Simulation summary

[HSE06 hybrid DFT] cubic InP (No. 216), H on the P site: distance from the H atom to its nearest neighbour, In (charge +2) = 2.08 Å, displacement of the H atom from the lattice site (charge +2) = 0.88 Å, distance from the H atom to its nearest neighbour, In (charge 0) = 1.95 Å, displacement of the H atom from the lattice site (charge 0) = 1.36 Å